Relaxed structures from a DFT study of these cases:
- a Si vacancy with added 4 H near the interface of SiO2 on the polar faces of 4H-SiC
- a Si vacancy near the interface of SiO2 on the polar faces of 4H-SiC

They can include metastable forms and reference structures, such as a clean host or a free molecule. Learned potentials proposed many of the starting structures, and made any amorphous part.

A periodic cell (C91H12O63Si119, charge +1, net moment 1 μB), relaxed in r2SCAN:
285
Lattice="11.0972 0 0 -0.4268 11.089 0 -0.8096 0.6209 25.9901" pbc="T T T"
C 4.065 4.619 0.491
C 4.937 1.613 0.612
C 3.172 7.624 0.632
C 7.949 1.039 0.722
C 1.877 2.376 0.744
C 0.965 5.296 0.715
C 6.153 6.857 0.698
C 8.268 9.025 0.693
C 2.309 10.554 0.743
C 10.842 0.108 0.752
C 10 3.048 0.766
C 7.025 3.885 0.775
C 9.174 6.062 0.81
C 0.175 8.285 0.794
C 5.299 9.806 0.77
Si 3.623 2.882 1.209
Si 2.75 5.845 1.153
Si 6.586 2.168 1.338
Si 5.733 5.124 1.293
Si 7.846 7.319 1.348
Si 4.875 8.08 1.333
Si 1.888 8.814 1.335
Si 7.024 10.318 1.26
Si 4.027 11.034 1.345
Si 1.451 0.656 1.367
Si 0.595 3.573 1.367
Si 8.727 4.313 1.385
Si -0.233 6.581 1.426
Si 9.975 9.496 1.369
Si 9.622 1.362 1.479
C 3.608 2.89 3.145
C 2.737 5.838 3.113
C 1.453 0.665 3.249
C 6.578 2.147 3.227
C 0.602 3.605 3.249
C 5.714 5.109 3.192
C 7.862 7.318 3.231
C 4.866 8.07 3.215
C 1.889 8.803 3.224
C 7.019 10.309 3.183
C 4.02 11.032 3.228
C 9.585 1.385 3.317
C 8.721 4.353 3.258
C -0.237 6.569 3.281
C 9.985 9.519 3.251
Si 3.169 1.174 3.843
Si 5.293 3.382 3.831
Si 2.325 4.12 3.804
Si 7.423 5.593 3.85
Si 4.432 6.338 3.815
Si 1.481 7.068 3.839
Si 6.577 8.57 3.832
Si 6.154 0.426 3.851
Si 0.193 1.893 3.908
Si 8.282 2.629 3.88
Si 10.43 4.841 3.883
Si 9.566 7.803 3.882
Si 3.59 9.304 3.856
Si 0.601 10.024 3.871
Si 8.71 10.749 3.889
C 6.148 0.416 5.748
C 5.29 3.379 5.736
C 2.32 4.123 5.722
C 7.421 5.597 5.745
C 4.431 6.343 5.723
C 1.47 7.073 5.74
C 6.569 8.566 5.734
C 3.161 1.171 5.752
C 0.177 1.898 5.788
C 8.276 2.631 5.765
C 10.421 4.851 5.766
C 9.563 7.808 5.769
C 3.583 9.304 5.753
C 0.596 10.03 5.77
C 8.702 10.756 5.774
Si 1.456 0.669 6.394
Si 9.556 1.396 6.382
Si 6.564 2.138 6.369
Si 3.589 2.893 6.373
Si 0.617 3.63 6.374
Si 8.705 4.361 6.367
Si 5.706 5.111 6.352
Si 2.737 5.843 6.37
Si -0.238 6.58 6.367
Si 7.842 7.33 6.363
Si 4.86 8.069 6.364
Si 1.881 8.799 6.381
Si 9.985 9.533 6.397
Si 6.993 10.279 6.393
Si 4.014 11.025 6.381
C 5.697 5.115 8.24
C 7.833 7.339 8.245
C 1.446 0.675 8.293
C 9.55 1.395 8.261
C 6.556 2.132 8.256
C 3.583 2.891 8.28
C 0.614 3.635 8.262
C 8.704 4.359 8.251
C 2.726 5.844 8.273
C -0.242 6.588 8.251
C 4.854 8.071 8.261
C 1.87 8.802 8.276
C 9.977 9.54 8.291
C 6.988 10.286 8.289
C 4.007 11.024 8.284
Si 6.963 3.863 8.833
Si 9.133 6.117 8.827
Si 7.846 0.922 8.922
Si 4.856 1.659 8.921
Si 1.878 2.407 8.914
Si 10.01 3.108 8.853
Si 4.001 4.617 8.904
Si 1.022 5.355 8.914
Si 6.128 6.838 8.883
Si 3.152 7.57 8.906
Si 0.16 8.307 8.906
Si 8.261 9.056 8.92
Si 5.286 9.788 8.924
Si 2.3 10.526 8.902
Si -0.699 11.268 8.912
C 10.021 3.096 10.726
C 6.952 3.857 10.693
C 9.126 6.12 10.678
C 7.845 0.924 10.834
C 1.87 2.416 10.832
C 3.999 4.622 10.822
C 1.012 5.356 10.845
C 6.118 6.837 10.777
C 3.149 7.575 10.802
C 0.142 8.305 10.814
C 8.251 9.054 10.829
C 5.283 9.793 10.829
C 2.288 10.53 10.8
C -0.708 11.274 10.823
C 4.85 1.665 10.857
Si 8.699 4.36 11.108
Si 1.434 0.681 11.394
Si 6.58 2.171 11.442
Si 5.735 5.106 11.371
Si -0.31 6.573 11.423
Si 7.822 7.305 11.386
Si 1.855 8.797 11.399
Si 9.957 9.546 11.427
Si 3.997 11.005 11.427
Si 9.545 1.428 11.465
Si 3.567 2.913 11.47
Si 0.569 3.631 11.462
Si 2.73 5.863 11.456
Si 4.868 8.073 11.489
Si 6.978 10.277 11.532
C 8.717 4.307 12.837
C 7.968 7.115 13.215
C 1.436 0.686 13.274
C 5.768 5.091 13.268
C 4.789 8.041 13.334
C 1.816 8.814 13.297
C 9.951 9.577 13.347
C 6.57 2.208 13.408
C 3.542 2.927 13.445
C 0.535 3.64 13.438
C 2.747 5.851 13.41
C -0.341 6.56 13.354
C 7.003 10.39 13.374
C 3.985 10.999 13.361
C 9.574 1.462 13.52
Si 7.595 5.407 13.799
Si 4.544 6.371 13.813
Si 3.564 9.202 13.844
Si 6.153 0.428 13.868
Si 3.128 1.159 13.878
Si 8.324 2.875 13.906
Si 5.295 3.438 13.931
Si 10.15 4.804 13.873
Si 1.376 7.078 13.912
Si 9.478 7.838 13.898
Si 0.569 10.058 13.861
Si 8.63 10.788 13.918
Si 0.212 1.897 14.006
Si 2.219 4.191 14.046
C 8.665 4.401 15.165
H 1.229 7.175 15.367
O 9.236 7.955 15.517
O 5.697 0.601 15.646
O 3.064 0.985 15.568
O 5.424 3.664 15.582
O 5.049 6.286 15.626
O 0.78 10.198 15.553
H 4.694 0.691 15.698
O 0.529 1.659 15.683
O 2.036 4.419 15.694
O 3.077 8.999 15.736
H 2.144 9.387 15.693
O 8.598 10.517 15.74
H 5.514 7.109 15.945
Si 1.622 0.56 16.245
H 8.641 4.457 16.25
Si 8.331 8.919 16.426
H 8.908 11.213 16.395
Si 5.263 4.881 16.599
O 6.796 8.532 16.637
H 10.476 1.826 17.011
Si 2.405 5.071 17.126
O 2.439 6.695 17.122
Si 6.203 0.907 17.245
O 7.365 2.01 17.289
Si 3.075 8.165 17.261
O 3.928 4.638 17.449
O 9.815 1.352 17.547
O 4.615 8.123 17.635
O 6.37 5.206 17.706
O 4.837 1.543 17.812
O 6.272 10.604 17.806
O 1.337 11.463 17.833
O 9.077 8.999 17.857
O 2.074 9.021 18.165
Si 5.896 9.018 18.243
Si 8.632 2.181 18.312
O 1.524 4.492 18.342
O 8.971 3.752 18.489
O 9.076 6.474 18.717
Si 8.575 7.994 19.044
Si 1.56 10.318 19.015
O 6.966 8.126 19.127
Si 4.571 2.225 19.278
Si 5.989 5.032 19.33
O 3.007 2.563 19.39
O 5.47 3.52 19.521
Si 8.86 5.06 19.477
O 4.983 9.574 19.572
O 8.268 1.433 19.689
Si 1.889 3.671 19.713
O 0.148 10.108 19.742
H 5.016 6.019 19.779
O 7.382 5.125 20.13
O 0.542 2.931 20.222
O 2.664 10.624 20.152
O 5.091 1.119 20.305
O 9.242 8.505 20.403
Si 4.274 10.637 20.513
O 9.931 4.873 20.653
O 2.425 4.664 20.888
Si -0.907 9.709 20.911
Si 8.692 1.158 21.245
Si -0.477 3.573 21.334
O 9.276 10.981 21.308
O 9.508 2.483 21.704
O 1.056 6.688 21.792
O 7.364 0.938 22.142
O 4.747 10.452 22.057
Si 1.661 5.242 22.213
O -0.116 9.08 22.169
O 0.45 4.173 22.533
Si 0.22 7.638 22.81
Si 5.648 11.451 22.988
O 9.964 6.818 23.209
O 2.566 5.472 23.521
O 5.118 1.451 23.68
O 8.827 4.461 24.075
O 1.167 7.867 24.1
O 4.198 3.676 24.211
O 9.72 2.02 24.3
O 5.098 5.99 24.304
O 3.944 8.188 24.269
O 6.674 8.252 24.272
O 2.372 10.112 24.315
O 8.724 10.355 24.326
O 6.196 10.677 24.281
O -0.008 11.261 24.314
O 2.602 1.597 24.355
Si 9.574 5.88 24.468
Si 3.723 5.143 24.612
Si 4.09 2.164 24.7
Si 5.325 7.513 24.822
Si 2.456 8.565 24.782
Si 7.322 9.668 24.831
Si 1.49 11.323 24.89
Si 9.623 11.624 24.88
Si 8.767 3.125 25.03
O 7.393 2.165 25.306
O -0.109 5.657 25.276
O 8.526 6.756 25.348
H 0.981 3.005 25.639
H 6.248 4.496 25.671
H -0.657 8.861 25.689
H 4.46 10.436 25.667

A periodic cell (C91H12O63Si119), relaxed in r2SCAN:
285
Lattice="11.0972 0 0 -0.4268 11.089 0 -0.8096 0.6209 25.9901" pbc="T T T"
C 4.054 4.628 0.505
C 4.93 1.625 0.641
C 3.164 7.623 0.634
C 7.95 1.038 0.738
C 0.962 5.298 0.728
C 6.15 6.859 0.703
C 8.269 9.024 0.705
C 10.842 0.11 0.76
C 1.877 2.378 0.757
C 10.003 3.049 0.78
C 7.023 3.887 0.78
C 9.172 6.063 0.819
C 0.175 8.286 0.803
C 5.296 9.81 0.781
C 2.309 10.557 0.756
Si 3.619 2.89 1.235
Si 2.745 5.848 1.175
Si 5.73 5.125 1.303
Si 4.87 8.082 1.343
Si 1.886 8.816 1.349
Si 7.024 10.318 1.277
Si 1.451 0.659 1.382
Si 6.588 2.172 1.356
Si 0.596 3.575 1.385
Si 8.727 4.314 1.397
Si -0.235 6.582 1.44
Si 7.844 7.318 1.362
Si 9.976 9.497 1.383
Si 4.027 11.037 1.365
Si 9.623 1.362 1.497
C 2.74 5.84 3.125
C 6.583 2.148 3.239
C 3.611 2.893 3.16
C 5.718 5.109 3.198
C 7.864 7.317 3.239
C 4.868 8.069 3.221
C 1.894 8.803 3.234
C 7.023 10.309 3.194
C 4.025 11.032 3.242
C 1.457 0.665 3.26
C 9.59 1.385 3.329
C 0.607 3.606 3.26
C 8.724 4.353 3.266
C -0.234 6.57 3.29
C 9.989 9.519 3.261
Si 2.33 4.121 3.824
Si 4.438 6.339 3.832
Si 6.58 8.569 3.849
Si 6.16 0.426 3.87
Si 3.174 1.175 3.862
Si 0.199 1.893 3.924
Si 8.287 2.63 3.897
Si 5.299 3.384 3.85
Si 10.434 4.841 3.898
Si 7.427 5.592 3.865
Si 1.485 7.069 3.857
Si 9.57 7.802 3.898
Si 3.596 9.304 3.874
Si 0.606 10.024 3.887
Si 8.714 10.748 3.906
C 5.301 3.38 5.748
C 2.331 4.122 5.732
C 4.442 6.342 5.733
C 1.48 7.071 5.749
C 6.577 8.565 5.745
C 6.158 0.415 5.76
C 3.171 1.171 5.763
C 0.187 1.896 5.796
C 8.285 2.63 5.774
C 10.43 4.848 5.774
C 7.43 5.596 5.754
C 9.571 7.806 5.778
C 3.594 9.302 5.765
C 0.605 10.028 5.779
C 8.71 10.754 5.784
Si 1.467 0.667 6.41
Si 9.565 1.394 6.397
Si 6.573 2.137 6.388
Si 3.6 2.892 6.394
Si 0.627 3.628 6.387
Si 8.714 4.36 6.385
Si 5.717 5.112 6.376
Si 2.75 5.842 6.388
Si -0.23 6.578 6.384
Si 7.851 7.328 6.384
Si 4.872 8.066 6.389
Si 1.892 8.797 6.397
Si 9.993 9.53 6.415
Si 7.003 10.276 6.414
Si 4.025 11.023 6.402
C 1.462 0.671 8.299
C 9.563 1.393 8.267
C 6.569 2.13 8.267
C 3.6 2.889 8.291
C 0.63 3.63 8.263
C 8.716 4.358 8.258
C 5.714 5.116 8.256
C 2.745 5.841 8.279
C -0.229 6.583 8.257
C 7.847 7.335 8.257
C 4.872 8.065 8.278
C 1.887 8.799 8.281
C 9.989 9.536 8.3
C 7.001 10.281 8.302
C 4.022 11.021 8.296
Si 7.859 0.919 8.937
Si 4.871 1.655 8.946
Si 1.896 2.403 8.929
Si 10.025 3.108 8.861
Si 6.977 3.861 8.855
Si 4.021 4.615 8.929
Si 1.041 5.35 8.919
Si 9.144 6.117 8.854
Si 6.151 6.837 8.927
Si 3.17 7.567 8.928
Si 0.18 8.303 8.915
Si 8.272 9.045 8.945
Si 2.316 10.522 8.92
Si -0.682 11.267 8.92
Si 5.299 9.783 8.95
C 10.042 3.097 10.722
C 6.969 3.854 10.706
C 9.138 6.122 10.694
C 7.862 0.923 10.84
C 1.893 2.41 10.837
C 4.023 4.617 10.837
C 1.04 5.344 10.827
C 6.148 6.837 10.815
C 3.166 7.571 10.808
C 0.168 8.3 10.81
C 8.268 9.047 10.846
C 5.296 9.786 10.844
C 2.306 10.525 10.808
C -0.686 11.276 10.819
C 4.868 1.658 10.873
Si 8.719 4.359 11.121
Si 1.456 0.675 11.406
Si 5.758 5.11 11.417
Si -0.277 6.554 11.401
Si 1.882 8.793 11.426
Si 9.98 9.543 11.408
Si 9.566 1.434 11.461
Si 6.598 2.17 11.463
Si 3.59 2.911 11.495
Si 0.593 3.628 11.461
Si 2.753 5.86 11.471
Si 7.843 7.306 11.503
Si 4.882 8.064 11.542
Si 6.989 10.269 11.54
Si 4.013 10.993 11.461
C 8.733 4.3 12.844
C 1.456 0.678 13.281
C 5.805 5.093 13.297
C -0.26 6.532 13.319
C 7.951 7.186 13.337
C 1.837 8.814 13.311
C 9.977 9.565 13.312
C 6.588 2.205 13.432
C 0.562 3.633 13.423
C 2.772 5.847 13.386
C 4.787 8.039 13.353
C 7.019 10.412 13.377
C 3.997 10.987 13.375
C 9.606 1.468 13.496
C 3.561 2.924 13.467
Si 9.546 7.779 13.722
Si 7.644 5.45 13.797
Si 8.664 10.805 13.837
Si 6.153 0.427 13.86
Si 3.15 1.147 13.892
Si 8.345 2.881 13.909
Si 10.183 4.789 13.855
Si 4.57 6.372 13.915
Si 1.432 7.075 13.886
Si 0.595 10.044 13.877
Si 0.24 1.9 14
Si 5.322 3.447 13.967
Si 2.238 4.207 14.04
Si 3.577 9.168 13.988
H 6.807 8.253 14.936
C 8.723 4.4 15.168
H 1.216 7.19 15.347
O 9.639 7.965 15.55
O 3.046 0.927 15.579
O 5.437 3.604 15.623
O 4.761 6.179 15.576
O 0.616 10.206 15.559
O 5.662 0.507 15.668
H 4.653 0.553 15.692
O 0.535 1.684 15.682
O 2.002 4.457 15.683
O 3.317 8.981 15.663
O 8.719 10.545 15.714
H -0.551 8.033 15.907
O 7.036 8.405 15.894
Si 1.585 0.516 16.22
H 8.714 4.451 16.254
Si 8.463 8.969 16.256
H 9.005 11.255 16.383
Si 5.158 4.927 16.512
H 10.476 1.835 17.015
Si 2.398 5.131 17.099
O 2.428 6.75 17.105
Si 3.088 8.237 17.085
Si 6.132 0.731 17.261
O 7.312 1.806 17.305
O 9.792 1.348 17.517
O 3.879 4.596 17.466
O 6.282 5.241 17.644
O 4.537 8.181 17.812
O 8.906 8.938 17.78
O 6.164 10.37 17.796
O 1.249 11.485 17.832
O 4.787 1.308 17.922
O 2.079 9.076 18.059
Si 8.569 2.108 18.295
O 1.472 4.585 18.323
O 8.837 3.692 18.488
Si 5.611 9.052 18.613
O 8.966 6.437 18.68
Si 1.494 10.291 18.944
Si 8.438 7.941 18.99
O 6.829 8.073 19.029
Si 5.88 4.992 19.224
Si 4.486 2.198 19.262
O 2.934 2.594 19.3
O 5.475 3.436 19.403
Si 8.729 5.017 19.452
O 0.065 10.005 19.646
O 8.233 1.35 19.68
Si 1.833 3.713 19.65
H 4.867 5.904 19.746
O 4.937 9.654 19.933
O 7.25 5.133 20.082
O 0.476 2.975 20.16
O 2.522 10.607 20.176
O 9.095 8.513 20.328
O 4.875 1.206 20.463
O 9.8 4.85 20.634
Si 4.059 10.746 20.717
Si -0.975 9.659 20.842
O 2.393 4.635 20.88
Si 8.658 1.115 21.239
Si -0.542 3.571 21.293
O 9.252 10.946 21.294
O 9.473 2.447 21.678
O 1.027 6.667 21.772
O 7.317 0.881 22.128
O -0.184 9.022 22.093
Si 1.627 5.218 22.197
O 4.537 10.567 22.249
O 0.389 4.17 22.492
Si 0.197 7.619 22.788
Si 5.618 11.492 23.062
O 9.949 6.801 23.211
O 2.517 5.464 23.517
O 5.197 1.55 23.782
O 8.824 4.456 24.09
O 1.151 7.887 24.065
O 4.138 3.694 24.227
O 9.73 2.023 24.302
O 5.064 5.997 24.303
O 3.93 8.19 24.274
O 6.661 8.256 24.276
O 2.36 10.108 24.326
O 8.718 10.36 24.332
O 6.191 10.677 24.312
O -0.007 11.261 24.324
O 2.624 1.58 24.36
Si 9.569 5.876 24.482
Si 3.68 5.162 24.62
Si 4.082 2.194 24.746
Si 5.311 7.515 24.83
Si 2.438 8.561 24.784
Si 7.321 9.665 24.848
Si 1.491 11.323 24.907
Si 9.624 11.626 24.891
Si 8.779 3.121 25.048
O 7.418 2.15 25.324
O -0.111 5.668 25.284
O 8.52 6.757 25.355
H 0.985 3.009 25.652
H 6.245 4.494 25.676
H -0.656 8.862 25.698
H 4.454 10.44 25.679

A periodic cell (C91H12O63Si119), relaxed in r2SCAN:
285
Lattice="11.0972 0 0 -0.4268 11.089 0 -0.8096 0.6209 25.9901" pbc="T T T"
C 4.066 4.619 0.492
C 4.939 1.613 0.613
C 3.173 7.624 0.633
C 7.951 1.039 0.723
C 1.879 2.376 0.744
C 0.967 5.296 0.716
C 6.154 6.857 0.698
C 8.27 9.026 0.694
C 2.311 10.555 0.743
C 10.844 0.108 0.752
C 10.002 3.048 0.767
C 7.026 3.885 0.775
C 9.175 6.063 0.81
C 0.177 8.285 0.794
C 5.301 9.806 0.77
Si 3.625 2.881 1.213
Si 2.752 5.845 1.157
Si 6.588 2.169 1.341
Si 5.735 5.124 1.296
Si 4.876 8.08 1.336
Si 1.889 8.814 1.338
Si 7.026 10.318 1.264
Si 4.029 11.034 1.349
Si 1.452 0.656 1.37
Si 0.597 3.573 1.371
Si 8.729 4.314 1.388
Si -0.232 6.581 1.428
Si 7.848 7.319 1.351
Si 9.976 9.496 1.372
Si 9.624 1.362 1.482
C 3.61 2.89 3.144
C 2.739 5.838 3.112
C 1.454 0.665 3.249
C 6.579 2.147 3.227
C 0.604 3.606 3.248
C 5.716 5.109 3.191
C 7.863 7.318 3.23
C 4.867 8.07 3.215
C 1.891 8.803 3.224
C 7.021 10.31 3.183
C 4.022 11.032 3.228
C 9.587 1.385 3.317
C 8.723 4.354 3.257
C -0.236 6.569 3.28
C 9.986 9.519 3.251
Si 3.17 1.174 3.848
Si 5.295 3.383 3.836
Si 2.327 4.12 3.808
Si 4.434 6.339 3.82
Si 1.482 7.069 3.844
Si 6.579 8.57 3.838
Si 6.156 0.426 3.856
Si 0.194 1.893 3.912
Si 8.283 2.63 3.885
Si 10.431 4.842 3.887
Si 7.425 5.593 3.854
Si 9.568 7.803 3.888
Si 3.591 9.304 3.861
Si 0.602 10.024 3.876
Si 8.711 10.749 3.894
C 6.149 0.416 5.748
C 5.292 3.38 5.735
C 2.322 4.124 5.72
C 7.423 5.597 5.744
C 4.432 6.344 5.722
C 1.471 7.073 5.739
C 6.57 8.567 5.735
C 3.162 1.172 5.751
C 0.178 1.899 5.787
C 8.277 2.631 5.763
C 10.423 4.851 5.765
C 9.564 7.808 5.769
C 3.584 9.304 5.754
C 0.596 10.031 5.77
C 8.703 10.756 5.774
Si 1.456 0.67 6.4
Si 9.557 1.396 6.387
Si 6.565 2.138 6.374
Si 3.59 2.894 6.378
Si 0.618 3.631 6.379
Si 8.707 4.361 6.373
Si 5.708 5.113 6.359
Si 2.739 5.844 6.376
Si -0.238 6.58 6.375
Si 7.844 7.33 6.373
Si 4.862 8.069 6.373
Si 1.881 8.799 6.387
Si 9.985 9.532 6.406
Si 6.995 10.278 6.401
Si 4.015 11.026 6.387
C 8.706 4.359 8.247
C 5.7 5.118 8.24
C 7.836 7.338 8.245
C 1.445 0.675 8.292
C 9.551 1.394 8.259
C 6.557 2.133 8.254
C 3.584 2.892 8.278
C 0.617 3.636 8.259
C 2.727 5.845 8.27
C -0.24 6.588 8.25
C 4.856 8.071 8.263
C 1.87 8.802 8.275
C 9.976 9.539 8.293
C 6.99 10.285 8.29
C 4.006 11.026 8.283
Si 6.966 3.865 8.837
Si 9.134 6.117 8.843
Si 7.847 0.923 8.928
Si 4.858 1.661 8.925
Si 1.879 2.408 8.919
Si 10.012 3.109 8.856
Si 4.004 4.62 8.909
Si 1.023 5.357 8.921
Si 6.136 6.841 8.901
Si 3.153 7.571 8.912
Si 0.159 8.306 8.914
Si 8.259 9.049 8.939
Si 5.287 9.789 8.929
Si 2.299 10.527 8.906
Si -0.7 11.267 8.919
C 10.027 3.093 10.72
C 6.954 3.861 10.688
C 9.125 6.121 10.678
C 7.845 0.928 10.831
C 1.872 2.415 10.831
C 4 4.624 10.817
C 1.016 5.356 10.844
C 6.124 6.842 10.783
C 3.148 7.578 10.799
C 0.14 8.305 10.814
C 8.247 9.05 10.837
C 5.279 9.799 10.824
C 2.285 10.532 10.798
C -0.71 11.273 10.823
C 4.851 1.669 10.853
Si 8.706 4.362 11.112
Si 1.429 0.681 11.398
Si 6.584 2.179 11.445
Si 5.739 5.115 11.374
Si -0.316 6.569 11.434
Si 1.85 8.797 11.403
Si 9.948 9.54 11.437
Si 3.995 11.01 11.425
Si 9.544 1.43 11.472
Si 3.569 2.917 11.47
Si 0.57 3.633 11.464
Si 2.734 5.865 11.46
Si 7.826 7.301 11.479
Si 4.872 8.079 11.494
Si 6.975 10.275 11.537
C 8.718 4.292 12.833
C 1.427 0.685 13.276
C 5.777 5.101 13.257
C 7.902 7.172 13.272
C 4.76 8.062 13.325
C 1.803 8.822 13.299
C 9.935 9.564 13.344
C 6.565 2.224 13.405
C 3.544 2.932 13.441
C 0.539 3.64 13.436
C 2.763 5.856 13.411
C -0.318 6.558 13.354
C 6.984 10.419 13.365
C 3.975 11.013 13.353
C 9.569 1.457 13.524
Si 7.63 5.468 13.759
Si 4.565 6.387 13.8
Si 3.549 9.216 13.826
Si 6.145 0.449 13.851
Si 3.12 1.168 13.871
Si 8.324 2.889 13.909
Si 5.3 3.46 13.921
Si 10.15 4.811 13.864
Si 1.379 7.076 13.908
Si 9.432 7.794 13.878
Si 0.545 10.052 13.86
Si 8.619 10.776 13.904
Si 0.204 1.9 14.002
Si 2.224 4.197 14.037
C 8.679 4.414 15.158
H 1.247 7.175 15.364
O 9.306 7.932 15.529
O 5.687 0.617 15.639
O 3.058 0.993 15.564
O 5.422 3.678 15.577
O 5.083 6.315 15.622
O 0.769 10.202 15.555
H 4.685 0.71 15.692
O 0.522 1.663 15.687
O 2.051 4.418 15.693
O 3.07 9.011 15.746
H 2.133 9.388 15.695
O 8.58 10.483 15.729
H 5.619 7.119 15.892
Si 1.617 0.563 16.236
H 8.671 4.476 16.244
Si 8.349 8.872 16.4
H 8.901 11.163 16.384
Si 5.284 4.909 16.58
O 6.811 8.484 16.641
H 10.465 1.815 16.988
Si 2.423 5.08 17.114
O 2.441 6.702 17.128
Si 6.209 0.898 17.228
O 7.37 2.002 17.289
Si 3.077 8.172 17.253
O 3.951 4.667 17.443
O 9.834 1.353 17.57
O 4.612 8.134 17.649
O 6.388 5.211 17.702
O 4.848 1.526 17.823
O 9.074 8.994 17.848
O 6.283 10.589 17.771
O 1.345 11.466 17.828
O 2.075 9.017 18.176
Si 5.911 9.01 18.228
Si 8.637 2.175 18.308
O 1.546 4.498 18.338
O 8.967 3.747 18.502
O 9.083 6.471 18.721
Si 8.58 7.993 19.034
Si 1.57 10.324 19.007
O 6.972 8.125 19.136
Si 4.584 2.226 19.277
Si 5.995 5.037 19.315
O 3.02 2.566 19.392
O 5.481 3.523 19.515
Si 8.857 5.059 19.478
O 5.016 9.595 19.57
O 8.267 1.427 19.69
Si 1.903 3.676 19.704
O 0.162 10.121 19.75
H 5.018 6.019 19.769
O 7.38 5.132 20.133
O 2.679 10.631 20.143
O 0.553 2.939 20.216
O 5.098 1.133 20.323
O 9.256 8.504 20.394
Si 4.288 10.645 20.507
O 9.928 4.873 20.658
O 2.434 4.665 20.89
Si -0.9 9.709 20.904
Si 8.697 1.155 21.24
Si -0.47 3.572 21.326
O 9.277 10.975 21.31
O 9.522 2.476 21.7
O 1.059 6.687 21.793
O 7.372 0.941 22.148
O 4.752 10.454 22.056
Si 1.665 5.239 22.21
O -0.114 9.078 22.169
O 0.454 4.171 22.529
Si 0.222 7.638 22.807
Si 5.652 11.453 22.985
O 9.966 6.818 23.209
O 2.567 5.47 23.522
O 5.122 1.452 23.682
O 8.829 4.461 24.076
O 1.168 7.867 24.099
O 4.199 3.676 24.212
O 9.722 2.021 24.302
O 5.098 5.991 24.304
O 3.945 8.188 24.27
O 6.674 8.254 24.273
O 2.371 10.111 24.316
O 8.726 10.355 24.327
O 6.198 10.678 24.28
O -0.006 11.263 24.315
O 2.606 1.595 24.356
Si 9.577 5.88 24.469
Si 3.723 5.143 24.615
Si 4.094 2.164 24.702
Si 5.325 7.513 24.824
Si 2.456 8.564 24.785
Si 7.323 9.67 24.833
Si 1.492 11.324 24.893
Si 9.625 11.625 24.883
Si 8.769 3.125 25.032
O 7.395 2.166 25.306
O -0.108 5.658 25.276
O 8.527 6.756 25.347
H 0.983 3.005 25.639
H 6.249 4.496 25.672
H -0.655 8.862 25.689
H 4.462 10.436 25.667
